{"compound": "InGaZnO4", "space_group": "P2/m", "system": "Mg on Zn's site next to a vacancy of Ga, Ga and Zn ordered in rows, charge -3, atom: O with 1 Ga at 1.86 Å, 1 Mg at 1.96 Å, 1 Zn at 1.96 Å and 1 In at 2.42 Å, 2.0 Å from the defect", "method": "PBEsol ΔSCF on r2SCAN geometries", "remark": "such values missed their lab check", "oxygen 1s core-electron binding energy minus its value at the same site in the defect-free lattice [eV]": -1.63, "O 1s binding energy minus its site-averaged value in the defect-free lattice [eV]": -1.53}